First-principles data

According to PBEsol+SOC, the (110) face of RhCo3 in P4/mmm, No. 123 (3.6 Å thick film) has an electronic density of states near the Fermi level (within about 0.2 eV) of 1.409 states/eV per atom, a highest spin moment of any atom of 1.830 Bohr magnetons and a maximum on-site orbital magnetic moment (absolute value) of 0.094 Bohr magnetons.

At the DFT-PBEsol level, the (0001) face of VIr3 in P63/mmc, No. 194 (4.3 Å thick film) shows an electronic density of states near the Fermi level (within about 0.2 eV) of 1.271 states/eV per atom.

According to DFT-PBEsol, the (10-11) surface of Eu2O2S in P-3m1 (5.9 Å film) has an electronic density of states near the Fermi level (within about 0.2 eV) of 1.405 states/eV per atom, a near-EF spin polarization of 99.97 % and a highest spin moment of any atom of 6.138 Bohr magnetons.

According to optB88-vdW, YScCu2Ga2 in P-3m1 has an electronic density of states near the Fermi level (within about 0.2 eV) of 0.485 states/eV per atom.

According to r2SCAN+SOC, the (11-20) face of Y3C in R-3m, No. 166 (7.1 Å thick film) has an electronic density of states near the Fermi level (within about 0.2 eV) of 0.833 states/eV per atom.

According to DFT-PBEsol, the (001) face of NbGe in P213, No. 198 (10.2 Å thick film) has an electronic density of states near the Fermi level (within about 0.2 eV) of 0.516 states/eV per atom.

At the DFT-PBEsol level, the (11-20) surface of Ba2PtCu in R3m (4.4 Å film) shows an electronic density of states near the Fermi level (within about 0.2 eV) of 0.903 states/eV per atom.

According to DFT (LDA), the (100) surface of PtAu in Cmmm (9.7 Å film) (remark: doubtful) has an electronic density of states near the Fermi level (within about 0.2 eV) of 0.742 states/eV per atom.

At the DFT-PBEsol level, the (110) face of Ti3SiO in Cmcm, No. 63 (9.0 Å thick film) shows an electronic density of states near the Fermi level (within about 0.2 eV) of 0.766 states/eV per atom.

At the DFT-PBEsol level, the (110) face of YSc2CuAl3Ge2 in Amm2, No. 38 (7.6 Å thick film) shows an electronic density of states near the Fermi level (within about 0.2 eV) of 0.584 states/eV per atom.

At the DFT-PBEsol level, the (001) surface of V4Rh4Co in I4/mmm (3.6 Å film) shows an electronic density of states near the Fermi level (within about 0.2 eV) of 1.435 states/eV per atom.

According to r2SCAN+SOC, the (10-10) face of TiNb2C in P63/mmc, No. 194 (13.3 Å thick film) has an electronic density of states near the Fermi level (within about 0.2 eV) of 1.042 states/eV per atom.